Computed values

Task: estimate the DFT-r2SCAN result for an added Ge atom in cubic RuSi (Pm-3m) (having taken the site of one Si, which it pushed off).
Answer: μ(Ge) 0 μ_B, trace of the relaxation volume tensor 27.1 Å^3, shortest Ge-Ru interatomic distance 2.58 Å and shortest Ge-Si interatomic distance 2.73 Å